Simulation summary

When B2 HfRu (space group Pm-3m, No. 221) is calculated with DFT-PBE, the N(E) within ~0.2 eV of EF is 0.230 states/eV per atom, the average Fermi velocity is 6.894 10⁵ m/s, the GH is 97.96 GPa, the isotropic Young's modulus in the Voigt–Reuss–Hill (VRH) scheme is 252.2 GPa, the C11 is 374.7 GPa and the C12 is 108.5 GPa.